When H on C's site in B4C in Cm (on the 2a site with 4 B neighbours at a mean 1.56 Å) is calculated with r2SCAN with HSE06 band edges (remark: such peaks were too low in GaN; this method missed its lab check on levels), the PL peak position for radiative electron capture by the 0 charge state is 2.15 eV.
When the reaction HfCp(NMe2)3 → C11H22HfN3* + H* (by C-H scission; HfCp(NMe2)3 = (cyclopentadienyl)tris(dimethylamido)hafnium) at a full inhibitor layer of ethanethiol (bound by EtSH → C2H5S* + ½ H2; 6.1 per nm²) on bare W(110) (1.48 nm² cell, gas at 10 Pa) is calculated with transition-state theory on r2SCAN+rVV10 (remark: not checked against measurements; a product has no bond to the surface, and might desorb; an unconfirmed saddle; with estimated vibrations), the log10(k_rev/s⁻¹) at 250 °C is -4.0.